Computed values

| Formula | Space group | System | Method | Remark | Result | measured |
|---|---|---|---|---|---|---|
| Fe8Co7Ni | P4/mmm | - | EAM (force field) | - | lowest optical phonon at the zone centre (negative if imaginary) 56.04 cm⁻¹ | - |
| AlN | P63/mmc | - | MEAM (force field) | - | lowest optical phonon at the zone centre (negative if imaginary) 174.6 cm⁻¹ | - |
| TaTi | Cmmm | (001)-plane biaxial strain: +1% | EAM (force field) | - | lowest optical phonon at the zone centre (negative if imaginary) 74.11 cm⁻¹ | - |
| Zr2ScKO6 | P4/mmm | - | GGA-PBE | - | lowest optical phonon at the zone centre (negative if imaginary) -273.1 cm⁻¹ | - |
| Ta3CrVC5 | R3m | - | PET-OMat-S (machine-learned potential) | - | lowest optical phonon at the zone centre (negative if imaginary) 75.87 cm⁻¹ | - |
| Cu2Zn | I4/mmm | - | r²SCAN | - | lowest optical phonon at the zone centre (negative if imaginary) 187.6 cm⁻¹ | - |
| ZrSiC2 | P3m1 | [1-100] axis strained by +3%, remaining dimensions unchanged | GGA-PBE | - | lowest optical phonon at the zone centre (negative if imaginary) 42.78 cm⁻¹ | - |
| CoCrO3 | R3c | - | PET-OMat-S (machine-learned potential) | not the ground state | lowest optical phonon at the zone centre (negative if imaginary) 239.7 cm⁻¹ | - |
| wurtzite InSb | - | [1-100] axis strained by +1.5%, remaining dimensions unchanged | DFT-LDA | - | lowest optical phonon at the zone centre (negative if imaginary) 29.38 cm⁻¹ | - |
| SnInLi2 | Fm-3m | - | GGA-PBEsol | - | lowest optical phonon at the zone centre (negative if imaginary) 80.24 cm⁻¹ | - |
| CuPt-ordered GaInP2 | - | external pressure of 4.5 GPa | GGA-PBEsol | - | lowest optical phonon at the zone centre (negative if imaginary) 55.77 cm⁻¹ | - |
| Na4NI | P-6m2 | - | GGA-PBE | - | lowest optical phonon at the zone centre (negative if imaginary) -149.6 cm⁻¹ | - |
| TiO2 | P42/mnm | lattice parameters set to SnO2 values | r²SCAN | - | lowest optical phonon at the zone centre (negative if imaginary) -311.3 cm⁻¹ | - |
| Ga5Al3N3As5 | P3m1 | - | PET-OMAD-S (machine-learned potential) | - | lowest optical phonon at the zone centre (negative if imaginary) 33.01 cm⁻¹ | - |
| Ti | P6/mmm | - | r²SCAN | - | lowest optical phonon at the zone centre (negative if imaginary) 153.7 cm⁻¹ | - |
| Ge5C3 | P-43m | - | GGA-PBEsol | - | lowest optical phonon at the zone centre (negative if imaginary) 135.4 cm⁻¹ | - |
| antiperovskite Na3OCl | - | - | GGA-PBEsol | - | lowest optical phonon at the zone centre (negative if imaginary) 75.60 cm⁻¹; mean electronic relative permittivity 2.933; long-wavelength refractive index (mean over directions) 1.713; birefringence (extraordinary less ordinary index) 0.000 | - |
| Al2Ru | P-3m1 | lattice parameters set to CoAl2 values | GGA-PBEsol | doubtful: differences from other cells or methods may come from unequal k-meshes, smearings or other settings | lowest optical phonon at the zone centre (negative if imaginary) 192.8 cm⁻¹ | - |
| spinel Ga2CdO4 | - | - | r²SCAN | - | lowest optical phonon at the zone centre (negative if imaginary) 133.9 cm⁻¹; mean electronic relative permittivity 4.107; long-wavelength refractive index (mean over directions) 2.027; birefringence (extraordinary less ordinary index) 0.000 | - |
| GaN | P63/mmc | NiAs-type starting geometry | GGA-PBE | - | lowest optical phonon at the zone centre (negative if imaginary) -42.92 cm⁻¹; mean electronic relative permittivity 9.353 | GaN (wurtzite, P63mc): electronic permittivity = 5.35 (high-frequency) |
| SnGeSi4 | Imm2 | (001)-plane biaxial strain: -1.5% | GFN1-xTB (tight binding) | - | lowest optical phonon at the zone centre (negative if imaginary) 48.33 cm⁻¹ | - |
| NbPb2ScO6 | Pmm2 | - | MACE-MPA-0+D3(BJ) (machine-learned potential) | - | lowest optical phonon at the zone centre (negative if imaginary) -96.23 cm⁻¹ | - |
| TiSiO4 | Cmmm | -2% biaxial strain in the (001) plane | GGA-PBE | doubtful | lowest optical phonon at the zone centre (negative if imaginary) 102.5 cm⁻¹; mean electronic relative permittivity 5.677 | - |
| KLaZr2O6 | Amm2 | - | MACE-MPA-0 (machine-learned potential) | - | lowest optical phonon at the zone centre (negative if imaginary) -34.86 cm⁻¹ | - |
| WPbSi2O8 | Pmmm | - | SevenNet-l3i5 (machine-learned potential) | - | lowest optical phonon at the zone centre (negative if imaginary) -312.9 cm⁻¹ | - |
| EuGe2-type CaSi2 | - | (11-20)-plane biaxial strain: -2.25% | GGA-PBEsol | - | lowest optical phonon at the zone centre (negative if imaginary) 188.5 cm⁻¹ | - |
| LaC6 | P63/mmc | - | MACE-MPA-0 (machine-learned potential) | - | lowest optical phonon at the zone centre (negative if imaginary) 45.26 cm⁻¹ | - |
| KHTa2O6 | R3 | - | SevenNet-l3i5 (machine-learned potential) | - | lowest optical phonon at the zone centre (negative if imaginary) -1476 cm⁻¹ | - |
| Mo5TiN6 | P-3m1 | - | SevenNet-l3i5 (machine-learned potential) | - | lowest optical phonon at the zone centre (negative if imaginary) -159.8 cm⁻¹ | - |
| GaS | P63mc | [1-100], [11-20] shear strain component = +1.12% | PBE+D3(BJ) | - | lowest optical phonon at the zone centre (negative if imaginary) 15.37 cm⁻¹; mean electronic relative permittivity 6.536; long-wavelength refractive index (mean over directions) 2.557 | unstrained GaS (P63/mmc): refractive index = 2.715 (at 633 nm); unstrained GaS (hexagonal, P63/mmc): electronic permittivity = 5.3 (along c) |
| GePSe3 | P21/c | - | PET-OMAD-S (machine-learned potential) | - | lowest optical phonon at the zone centre (negative if imaginary) 33.88 cm⁻¹ | - |
| BeO | P42/mnm | - | r²SCAN | - | lowest optical phonon at the zone centre (negative if imaginary) 188.2 cm⁻¹; mean electronic relative permittivity 2.878 | BeO (alpha, P63mc): electronic permittivity = 3 (300 K, approximate) |